Computed values

CdSnO2 (P4/nmm) | DFT-LDA | mean electron effective mass 0.45 electron masses
BST50 (BaSrTi₂O₆) (No. 225) | DFT (PBEsol) | volume 12.2 Å³ per atom
Ba₂TiNbSe₆ (No. 164) | DFT (PBEsol) | volume 25.0 Å³ per atom
Ag₂CuSn (No. 31), (001) in-plane biaxial strain of -3.6% | DFT (PBE) | volume 17.9 Å³ per atom
Y₂PtZn (No. 123), (001) in-plane biaxial strain of +1% | DFT (PBE) | density of states within about 0.2 eV of the Fermi level 0.599 states/eV per atom | mean Fermi velocity 4.771 10⁵ m/s | energy relative to the unstrained cell 1.765 meV/atom | mean in-plane stress, positive in tension 1.450 GPa
Al₃InB₂N₆ (No. 1) | DFT (PBE) (remark: doubtful: it includes the strain energy of another functional's geometry) | formation energy -0.92 eV per atom
CrFeO₃ (No. 155), (112̄0) in-plane biaxial strain of +2.25% | DFT (PBE) | lattice constant a 5.080 Å | lattice constant c 13.98 Å | density 5.079 g/cm³ | mean distance to the nearest neighbour 1.958 Å | shortest distance from Cr to its first shell of neighbours 1.947 Å | longest distance from Cr to its first shell of neighbours 2.062 Å [experimental value: unstrained CrFeO3 (R-3c): density 5 g/cm³]
Zn5Pb (R32) | PET-OMAD-S (machine-learned potential) | lowest optical phonon at the zone centre (negative if imaginary) 16.17 cm⁻¹